At the r2SCAN+rVV10 level, ordered Rb1.5K0.5CeSe3 [#12] shows a ⟨q$_{Bader}$⟩(Rb) of 0.79 e, a ⟨q$_{Bader}$⟩(K) of 0.79 e, a ⟨q$_{Bader}$⟩(Ce) of 1.86 e and a ⟨q$_{Bader}$⟩(Se) of -1.15 e.
At the r2SCAN meta-GGA level, Ba1 Mg2 O7 Zr2 [I4/mmm] shows a ⟨q$_{Bader}$⟩(Ba) of 1.58 e, a ⟨q$_{Bader}$⟩(Mg) of 1.75 e, a ⟨q$_{Bader}$⟩(Zr) of 2.64 e and a ⟨q$_{Bader}$⟩(O) of -1.48 e.